crystal & space group & method & result \\
\hline
TiNb5N6 & No. 189 & r2SCAN meta-GGA & DOS within ~0.4 eV of EF 0.290 states/eV per atom \\
Ag2GaO4 & I41/a & r2SCAN meta-GGA & DOS within ~0.4 eV of EF 0.497 states/eV per atom; maximum zone-centre vibrational frequency of the computational cell 579.8 cm⁻¹ \\